Simulation summary

Formula; Space group; Case; Method; Remark; Result
the reaction SiCl3CH2CHCH2* → SiCl2CH2CHCH2* + Cl* on Si-terminated NiSi2(111); -; -; harmonic transition-state theory on r2SCAN+rVV10//rev-vdW-DF2; the same calculation in rev-vdW-DF2 missed its lab check on barriers; "log10 k_f(200 °C) in s⁻¹ 1.0; log10 k_f(300 °C) in s⁻¹ 3.0; log10 k_f(400 °C) in s⁻¹ 4.4; log10 k_b (s⁻¹ per site, unit coverages) at 300 °C -5.2; log10 of the reactive sticking coefficient at 300 °C -5.2"
clean α-Al2O3(0001) slab; -; "surface Al atom (bonded to 5 O; 1.5 Å below the adsorbate-free surface's top heavy atom) beside intact adsorbed MoF6, at a coverage of 0.73/nm²"; r2SCAN ΔSCF on r2SCAN+rVV10 geometries; "its lab check passed, but had no case like this; partly dissociated, with a bond stretched by over 18%; its calibration, in a metal, may not carry over; at best metastable, as a reacted form is lower; a bond of the surface opens"; Al 2p3/2 XPS binding energy referred to the vacuum level of the surface before adsorption and calibrated to a single measured peak 78.90 eV
a shorted capacitor of polar (Pca21) Hf0.5Zr0.5O2 (111) between N-ended WN(0001) electrodes; -; 6 cation planes thick, ordered alloy, NiAs-type WN strained to fit the film, abrupt single-domain model, polarization counted from cubic fluorite, at the interface that the polarization points toward; r2SCAN+rVV10; "not checked against measurements; an electrode reconstructed"; "areal number density of film O to electrode N contacts 4.4 per nm²; shortest distance from a film oxygen atom to an electrode nitrogen atom 1.37 Å; mean interfacial bond length between film O and electrode N 1.37 Å; areal number density of film Hf to electrode N contacts 6.6 per nm²; shortest distance from a film hafnium atom to an electrode nitrogen atom 2.23 Å; mean interfacial bond length between film Hf and electrode N 2.48 Å"
polar o-Hf0.5Zr0.5O2 with 6.25% of the cations replaced by Ga and 1.56% of the O sites left vacant as compensation; -; film orientation (111), biaxial strain 0%, one Hf15Zr15Ga2O63 SQS, switching path: uniform, via tetragonal; r2SCAN+rVV10; the tetragonal structure is distorted; "transition-state cell volume normalised by the number of cation sites 33.62 Å³; calculated energy band gap (at the transition state) 4.04 eV"
RuF3 adsorbed on Ru/Si-terminated CsCl-type RuSi(110); -; -; optB88-vdW//rev-vdW-DF2; the same calculation in rev-vdW-DF2 missed its lab check on binding energies; "adsorption free energy in the harmonic approximation at 200 °C and 10 Pa -2.40 eV; adsorption free energy in the harmonic approximation at 300 °C and 10 Pa -2.08 eV; adsorption free energy in the harmonic approximation at 400 °C and 10 Pa -1.77 eV"
amorphous indium gallium zinc oxide with an atomic ratio of In:Ga:Zn = 1:1:4; -; "Zn atom (neighbours O at 1.95, 1.97, 2.10, 2.11 and 2.48 Å; nearest metal Zn at 2.85 Å; 4.31 Å from the defect) at interstitial H (charge 0; as H on metal; nearest metals Zn at 1.7 Å, In at 2.0 Å, Zn at 2.7 Å, In at 2.8 Å and Zn at 3.2 Å)"; DFT-r2SCAN; "a learned potential made the glass; the structure isn't a minimum in HSE06; this form is never the stable one in HSE06"; "atomic s spin population ρ_s in the PAW sphere -0.003 electrons; n_p↑ − n_p↓ within the atomic PAW sphere -0.002 electrons; spin-up minus spin-down d occupation in the atom's PAW sphere 0.021 electrons"
a-Ga-Zn-O (cation ratio Ga:Zn = 5:1); -; "O atom (neighbours Ga at 1.86 Å (which has 3 O), Ga at 1.86 Å (5 O), Ga at 2.00 Å (6 O); 2.69 Å from the defect) at an O vacancy (charge +1; the missing O was bonded to 3 Ga; nearest metals Ga at 1.7 Å, Ga at 1.9 Å, Ga at 2.1 Å, Ga at 2.8 Å and Zn at 3.1 Å)"; LAK on r2SCAN geometries; "a learned potential made the glass; this form is never the stable one in HSE06"; "atomic s spin population ρ_s in the PAW sphere 0.006 electrons; n_p↑ − n_p↓ within the atomic PAW sphere 0.036 electrons"
Sc at the (11-21)[1-100] symmetric tilt grain boundary in hcp Ru; -; one solute atom per 0.84 nm²; DFT-PBEsol; the same calculation in r2SCAN missed its lab check; lowest segregation energy, referenced to a substitutional site in bulk Ru (negative values favour segregation) -0.61 eV
wurtzite GaN; P63mc; Sc on Ga's site next to interstitial H, net spin 1 μB at charge 0 and 0 μB at charge -1; DFT-r2SCAN; "one charge is never the lowest (negative U); the pair isn't bound at some charges; such barriers missed their lab check, and real ones can be far lower"; "classical electron-capture energy barrier from the crossing of the configuration-coordinate curves, initial charge 0 0.03 eV; E_b (Marcus), electron capture, q = 0 0.07 eV; Marcus hole-capture barrier, q = -1 0.03 eV"
alpha-Ga2O3; R-3c; Sb on Ga's site, neutral, 1e20 defects/cm³; PBEsol (partly with r2SCAN force constants) + T-matrix and Boltzmann transport; the same calculation in r2SCAN missed its lab check; "mean phonon-defect scattering rate at 1.5 THz (force-constant perturbation only) 1.2 ns⁻¹; mean phonon-defect scattering rate at 2 THz (force-constant perturbation only) 4.0 ns⁻¹; mean phonon-defect scattering rate at 3 THz (force-constant perturbation only) 39 ns⁻¹; mean phonon-defect scattering rate at 4 THz (force-constant perturbation only) 76 ns⁻¹; mean phonon-defect scattering rate at 6 THz (force-constant perturbation only) 33 ns⁻¹; mean phonon-defect scattering rate at 8 THz (force-constant perturbation only) 110 ns⁻¹"
the (130) twin boundary in monoclinic HfO2; -; -; DFT-r2SCAN; a lower structure may exist; radius of the largest interstitial hole, to the nearest nucleus 2.38 Å
rutile TiO2 with 1 Ti replaced by Al and 1 by Ta in a supercell of 16 formula units; -; lowest arrangement found, stress-free, space group Fmmm, the ideal rutile cell's axes a ≤ b; DFT-PBEsol; the same calculation in PBEsol on the r2SCAN+rVV10 structure missed its lab check; "optical relative permittivity parallel to a 6.91; electronic dielectric constant ε_∞ along b 6.91; optical dielectric constant along the c axis 8.26"
chlorine-passivated (2×1) reconstruction of the silicon (001) surface, outside the reaction site; -; reaction B2H6(g) → BH3* + BH3(g) (dissociative adsorption) at the two atoms of one dimer (bare Si and bare Si), 2.36 nm² surface cell; HSE06-D3(BJ)//r2SCAN+rVV10 with a CCSD(T) cluster correction; not checked against measurements; "adsorption energy prior to reaction, negative for binding -0.40 eV; E_rxn (separated products vs. separated reactants) -0.16 eV"
InGaZnO4 (amorphous, low density, 5.24 g/cm³); -; "O atom (of a hydroxyl; neighbours In at 2.12 Å (which has 4 O), In at 2.41 Å (6 O), In at 2.58 Å (5 O); H at 1.006 Å; 1.01 Å from the defect) at an O vacancy holding two H (charge +2; as one H on metal and a hydroxyl; the missing O was bonded to 2 Ga and 1 Zn; nearest metals Ga at 1.9 Å, Ga at 1.9 Å, Zn at 2.6 Å, In at 3.6 Å and Ga at 3.8 Å)"; r2SCAN ΔSCF; "a learned potential made the glass; without the cell's charged background, about 0.2 eV higher per unit of positive charge"; XPS chemical shift ΔE_b of the O 1s level relative to its mean in the defect-free film 0.97 eV
V_O in a-In-Ga-Zn-O (In:Ga:Zn = 5:1:3); -; 168-atom supercell, sample 5, E_F at the CBM, referenced to ½O2; DD-PBE0; "a learned potential made the glass; not checked against measurements"; E_form,min + E_mig (long-range), charge +2 3.47 eV
cubic tantalum hydride TaH2; Fm-3m; -; r2SCAN+rVV10//rev-vdW-DF2; not checked against measurements; formation energy per atom -0.13 eV/atom